{"compound": "AgBa8P5", "space_group": "I-4", "method": "r2SCAN+rVV10", "ΔEf [eV atom⁻¹]": -1.2}
{"compound": "TiZr2O6", "space_group": "P21/c", "method": "r2SCAN meta-GGA", "D_calc [g/cm³]": 5.30, "signed distance to the hull of all other phases (positive above) [meV atom⁻¹]": 40, "E_coh [eV atom⁻¹]": 7.24}
{"compound": "Ga4In2O9", "space_group": "P63/mcm", "method": "r2SCAN meta-GGA", "calculated band gap [eV]": 2.3}
{"compound": "NbNiSbO6", "space_group": "P-421m", "method": "r2SCAN+U", "lowest optic-mode frequency ω_opt,min [cm⁻¹]": 43}